Computed values

Calculations on amorphous In46Ga27Zn27 oxide with r²SCAN with HSE06's shift (remark: a learned potential made the glass) yield a refractive index at 633 nm of 2.058. Calculations on amorphous Sr42Al32Hf26 oxynitride with 23% N with r2SCAN (remark: a learned potential made the glass) yield a zero-frequency dielectric constant of 12.8. Calculations on amorphous La0.5Hf0.24Lu0.13Zr0.13O1.69 with r²SCAN+rVV10 (remark: a learned potential made the glass) yield a volumetric mass density of 7.143 g/cm3, a Young's modulus of 99.1 GPa, a mean cationic coordination number ⟨CN⟩ of 6.42, a bond length averaged over all bonds of 2.320 Å and a ΔE_form of -3.73 eV/atom. With r²SCAN+rVV10, we obtain for amorphous Ta0.54Ge0.46O2.27 (remark: a learned potential made the glass) a volumetric mass density of 5.926 g/cm3, a Young's modulus of 70.9 GPa, a mean cationic coordination number ⟨CN⟩ of 4.93, a bond length averaged over all bonds of 1.871 Å and a ΔE_form of -2.47 eV/atom. Calculations on amorphous Ti68La18Nb14 oxide with r²SCAN with HSE06's shift (remark: a learned potential made the glass) yield a calculated Eg (Tauc) of 4.18 eV and a refractive index at 633 nm of 2.299. Calculations on amorphous Al0.62Hf0.26Ti0.12O1.69 with r²SCAN with HSE06's shift (remark: a learned potential made the glass) yield a calculated Eg (Tauc) of 4.51 eV and a refractive index at 633 nm of 1.898. With r²SCAN with HSE06's shift, we obtain for amorphous Sn0.57Mg0.24In0.11Ga0.08O1.67 (remark: a learned potential made the glass) a refractive index at 633 nm of 2.006. With r2SCAN, we obtain for amorphous Sn0.58Ga0.22Hf0.14In0.06O1.86 (remark: a learned potential made the glass) a zero-frequency dielectric constant of 16.0. With r2SCAN, we obtain for amorphous Hf0.49Ta0.25Ti0.14Nb0.12O2.19 (remark: a learned potential made the glass) a zero-frequency dielectric constant of 19.5. With r²SCAN+rVV10, we obtain for amorphous Si-B (44 at.% B, balance Si, 2.195 g/cc) (remark: a learned potential made the glass) a Young's modulus of 134 GPa, an average coordination number Z of 4.63, a bond length averaged over all bonds of 2.080 Å, a ΔE_form of 0.326 eV/atom and a calculated pressure of -4.0 GPa. With r²SCAN with HSE06's shift, we obtain for amorphous Ag0.09Si0.25Se0.66 (remark: a learned potential made the glass) a refractive index at 1550 nm of 2.452. With r2SCAN, we obtain for amorphous Al0.43Na0.29Si0.28O1.35 (remark: a learned potential made the glass) a zero-frequency dielectric constant of 6.47. Calculations on amorphous Ge27As10Se39Te24 with r²SCAN with HSE06's shift (remark: a learned potential made the glass; this method failed a lab check: Tauc gap, between like materials) yield a calculated Eg (Tauc) of 0.990 eV. Calculations on amorphous zirconium silicon aluminum oxynitride (Si/(Zr+Si+Al) = 0.2, Al/(Zr+Si+Al) = 0.1, N/(N+O) = 0.29) with r2SCAN (remark: a learned potential made the glass) yield a zero-frequency dielectric constant of 19.7. With r2SCAN, we obtain for amorphous Zr72Sc22Al6 oxide (remark: a learned potential made the glass) a zero-frequency dielectric constant of 24.0. With r²SCAN+rVV10, we obtain for amorphous Hf0.49Ti0.3Al0.21O1.9 (remark: a learned potential made the glass) a volumetric mass density of 6.800 g/cm3, a Young's modulus of 144 GPa, a mean cationic coordination number ⟨CN⟩ of 5.85, a bond length averaged over all bonds of 2.009 Å and a ΔE_form of -3.50 eV/atom. Calculations on amorphous Hf0.65Ti0.18La0.17O1.92 with r²SCAN with HSE06's shift (remark: a learned potential made the glass) yield a calculated Eg (Tauc) of 4.64 eV and a refractive index at 633 nm of 2.099. With r2SCAN, we obtain for amorphous Ta53Si26Y15W6 (remark: a learned potential made the glass) a volumetric mass density of 11.19 g/cm3, an average coordination number Z of 11.9, a bond length averaged over all bonds of 2.987 Å and a ΔE_form of -0.167 eV/atom. With r2SCAN, we obtain for amorphous Mo0.73La0.27 (remark: a learned potential made the glass) a volumetric mass density of 8.274 g/cm3, an average coordination number Z of 12.3, a bond length averaged over all bonds of 3.111 Å and a ΔE_form of 0.388 eV/atom. With r²SCAN+rVV10, we obtain for amorphous In57Ga33Si10 oxide (remark: a learned potential made the glass) a volumetric mass density of 5.915 g/cm3, a Young's modulus of 105 GPa, a mean cationic coordination number ⟨CN⟩ of 5.06, a bond length averaged over all bonds of 2.031 Å and a ΔE_form of -1.99 eV/atom. Calculations on amorphous Si87Mg13 oxide with r²SCAN+rVV10 (remark: a learned potential made the glass) yield a volumetric mass density of 2.267 g/cm3, a Young's modulus of 64.2 GPa, a mean cationic coordination number ⟨CN⟩ of 4.03, a bond length averaged over all bonds of 1.673 Å and a ΔE_form of -2.95 eV/atom. With r²SCAN+rVV10, we obtain for amorphous Ga0.29As0.31Se0.4 (remark: a learned potential made the glass) a volumetric mass density of 4.778 g/cm3, a Young's modulus of 35.5 GPa, an average coordination number Z of 3.18, a bond length averaged over all bonds of 2.463 Å and a ΔE_form of -0.345 eV/atom. With r²SCAN+rVV10, we obtain for amorphous Zn0.63Ge0.2Sn0.17O1.37 (remark: a learned potential made the glass) a volumetric mass density of 5.548 g/cm3, a Young's modulus of 89.3 GPa, a mean cationic coordination number ⟨CN⟩ of 4.56, a bond length averaged over all bonds of 1.967 Å and a ΔE_form of -1.66 eV/atom. Calculations on amorphous yttrium silicon aluminum oxynitride (Si/(Y+Si+Al) = 0.38, Al/(Y+Si+Al) = 0.07, N/(N+O) = 0.43) with r²SCAN with HSE06's shift (remark: a learned potential made the glass) yield a calculated Eg (Tauc) of 4.05 eV and a refractive index at 633 nm of 2.043. Calculations on amorphous Al40Si30Y30 oxide with r²SCAN with HSE06's shift (remark: a learned potential made the glass) yield a calculated Eg (Tauc) of 6.10 eV and a refractive index at 633 nm of 1.712. Calculations on amorphous Ge0.5Ba0.38Nb0.12O1.68 with r²SCAN with HSE06's shift (remark: a learned potential made the glass) yield a calculated Eg (Tauc) of 4.87 eV and a refractive index at 633 nm of 1.787. With r2SCAN, we obtain for amorphous Hf0.35Al0.3Ta0.22Zr0.13O1.96 (remark: a learned potential made the glass) a zero-frequency dielectric constant of 16.5. With r2SCAN, we obtain for amorphous Si71Ca29 oxide (remark: a learned potential made the glass) a zero-frequency dielectric constant of 6.41. Calculations on amorphous H50Si23C14N13 at 1.844 g/cm³ with r²SCAN with HSE06's shift (remark: a learned potential made the glass; this method failed a lab check: refractive index) yield a refractive index at 633 nm of 1.886. With r²SCAN+rVV10, we obtain for amorphous Sn38Zn25Hf19In18 oxide (remark: a learned potential made the glass) a volumetric mass density of 7.096 g/cm3, a Young's modulus of 122 GPa, a mean cationic coordination number ⟨CN⟩ of 5.61, a bond length averaged over all bonds of 2.084 Å and a ΔE_form of -2.14 eV/atom. With r²SCAN+rVV10, we obtain for amorphous In0.57Sn0.28Al0.15O1.64 (remark: a learned potential made the glass) a volumetric mass density of 6.369 g/cm3, a Young's modulus of 117 GPa, a mean cationic coordination number ⟨CN⟩ of 5.57, a bond length averaged over all bonds of 2.088 Å and a ΔE_form of -1.97 eV/atom. Calculations on amorphous Ti61Ta33Nb6 oxide with r²SCAN with HSE06's shift (remark: a learned potential made the glass) yield a calculated Eg (Tauc) of 4.15 eV and a refractive index at 633 nm of 2.284.